{"compound": "RbK2SbF6", "space_group": "R3", "method": "r2SCAN", "density of states effective mass for electrons [m0]": 1.7, "300 K effective density of conduction-band states N_C [cm^-3]": 5.5e+19, "spacing of the two lowest CBs [eV]": 0.77, "hole effective mass [m0]": 14, "hole density-of-states effective mass [m0]": 24, "VB effective density of states at 300 K [cm^-3]": 3e+21}